When In on Hf's site next to S on O's site in monoclinic HfO2 (P21/c) is calculated with r2SCAN meta-GGA (remark: a level of In_Hf–S_O may be missing), the charge-state transition level (+3/+1) referenced to the VBM is 1.01 eV and the charge-state transition level (+1/-1) referenced to the VBM is 1.39 eV.
When a native mercury interstitial (Hg(i)) in Hg2MgSe3 (Imm2) is calculated with r2SCAN+rVV10 with HSE06 band edges (remark: further charges may be stable), the charge-state transition level (+2/+1) referenced to the VBM is 0.95 eV, the charge-state transition level (+2/+1) under the CBM is 0.02 eV, the charge-state transition level (+1/0) referenced to the VBM is 0.96 eV and the donor ionization energy (+1/0) is 0.01 eV.
We ran r2SCAN with HSE06 band edges on Zn vacancy in BiZnO3 (R3) (site 3a at 0 0 0.77) (remark: further charges may be stable) and found that its charge-state transition level (+4/-2) referenced to the VBM is 0.79 eV and its charge-state transition level (+4/-2) under the CBM is 0.68 eV.
When Ce on Zr's site in HfZrO4 (P21) is calculated with r2SCAN with HSE06 band edges, the acceptor ionization energy (0/-1) is 3.66 eV and the charge-state transition level (0/-1) under the CBM is 2.05 eV.